Computed values

1. a-Ga-Zn-O (cation ratio Ga:Zn = 1:1), 90 O atoms, pristine, quenched model 6: r2SCAN with semicore states (remark: such values missed their lab check; a learned potential made the glass) mean size of the quadrupole coupling C_Q of ¹⁷O (over all) 4.33 MHz, mean size of the quadrupole coupling C_Q of ¹⁷O (over the 66 bonded to 3 metals) 4.92 MHz, mean size of the quadrupole coupling C_Q of ¹⁷O (over the 24 bonded to 4 metals) 2.73 MHz
2. a-Ga$_2$O$_3$, 108 O atoms, pristine, quenched model 5: r2SCAN with semicore states (remark: such values missed their lab check; a learned potential made the glass) mean size of the quadrupole coupling C_Q of ¹⁷O (over all) 5.19 MHz, mean size of the quadrupole coupling C_Q of ¹⁷O (over the 6 bonded to 2 metals) 5.42 MHz, mean size of the quadrupole coupling C_Q of ¹⁷O (over the 94 bonded to 3 metals) 5.39 MHz, mean size of the quadrupole coupling C_Q of ¹⁷O (over the 8 bonded to 4 metals) 2.67 MHz
3. a-InGaZnO (In:Ga:Zn = 2:1:2), 91 O atoms, pristine, quenched model 6: LAK on r2SCAN geometries (remark: such values missed their lab check; a learned potential made the glass) mean size of the quadrupole coupling C_Q of ¹⁷O (over all) 3.13 MHz, mean size of the quadrupole coupling C_Q of ¹⁷O (over the 39 bonded to 3 metals) 4.16 MHz, mean size of the quadrupole coupling C_Q of ¹⁷O (over the 52 bonded to 4 metals) 2.36 MHz
4. a-InGaZnO (In:Ga:Zn = 5:1:3), free of defects: HSE06 on r2SCAN geometries (remark: such values missed their lab check; a learned potential made the glass) mean size of the quadrupole coupling C_Q of ¹⁷O (mean over 6 quenched samples) 3.15 MHz, mean size of the quadrupole coupling C_Q of ¹⁷O (lowest of 6 quenched samples) 2.93 MHz, mean size of the quadrupole coupling C_Q of ¹⁷O (highest of 6 quenched samples) 3.26 MHz, scatter (1σ) of the mean size of the quadrupole coupling C_Q of ¹⁷O (over 6 quenched samples) 0.13 MHz, mean size of the quadrupole coupling C_Q of ⁶⁷Zn (mean over 6 quenched samples) 21.1 MHz, mean size of the quadrupole coupling C_Q of ⁶⁷Zn (lowest of 6 quenched samples) 19.9 MHz